We ran LDA on InAl2NAs2 (I-4m2) (remark: doubtful: it includes the strain energy of another functional's geometry) and found that its formation energy is -0.49 eV/atom.
We ran WC on Mo2ZrTiN4 (P4mm) (remark: doubtful: it includes the strain energy of another functional's geometry) and found that its formation energy is -1.33 eV/atom.
We ran LDA on HfSnTe4 (I-4) and found that its formation energy is -0.17 eV/atom.
We ran r2SCAN on TaNb (Pm-3m) and found that its formation energy is 0.01 eV/atom.
When Ta2MoB6 (R-3m) is calculated with PBE, the formation energy is -0.52 eV/atom.
When cuprostibite (Cu2Sb) is calculated with PBE, the formation energy is 0.01 eV/atom. When it is measured, the formation enthalpy is -2.75 kcal/mol.
When AlIn3 (Pm-3m) is calculated with PET-OMAD-S (machine-learned potential), the formation energy is 0.11 eV/atom.
We ran AM05 on YGaN2 (P-4m2) and found that its formation energy is -0.79 eV/atom.